formula & symmetry & method & result \\
\hline
B2Co5Si & No. 140 & r2SCAN & permittivity at 633 nm (ε1) 0.67; permittivity at 633 nm (ε2) 21 \\
Y6SnAs2S3 & C2/m & r2SCAN & volume 23.9 Å³ per atom \\